Simulation summary

Compound  Case  Functional  Result
α-cristobalite SiO2(101) with 4.9 Si-H per nm²  recoil ejection of O from the surface, 12.53 eV primary knock-on atom O, 1.34 Å deeper than the outermost atom, 2 O–Si bonds to the slab, directed along the normal toward vacuum, 1.63 nm² cell, 0 K, one simulation  r²SCAN molecular dynamics  outward z-displacement of O at time 74.47 fs 3.51 Å; outward z-displacement of O at time 101.75 fs 4.02 Å
initially bare TiN(100), then modified (N replaced by 2 O: 8.4 per nm²)  recoil ejection of O from the surface, PKA: outermost O with 2 O–Ti bonds to the surface, E$_{PKA}$ = 11.01 eV, direction: outward normal, cell: 0.71 nm², temperature: 0 K, one trajectory  r²SCAN molecular dynamics  outward z-displacement of O at time 4.76 fs 0.54 Å; outward z-displacement of O at time 10.06 fs 1.07 Å; outward z-displacement of O at time 15.39 fs 1.51 Å; outward z-displacement of O at time 23.5 fs 2.04 Å; outward z-displacement of O at time 33.53 fs 2.57 Å; outward z-displacement of O at time 43.43 fs 3.00 Å
initially clean W(110) with 4.7 O atoms added per nm²  recoil ejection of O from the surface, 7.779 eV primary knock-on atom O, 0.01 Å deeper than the outermost atom, 3 O–W bonds to the slab, directed along the normal toward vacuum, 0.85 nm² cell, 0 K, one simulation  r²SCAN molecular dynamics  outward z-displacement of O at time 5.76 fs 0.54 Å; outward z-displacement of O at time 12.83 fs 1.06 Å; outward z-displacement of O at time 22.98 fs 1.58 Å; outward z-displacement of O at time 34.59 fs 2.02 Å; outward z-displacement of O at time 52.06 fs 2.53 Å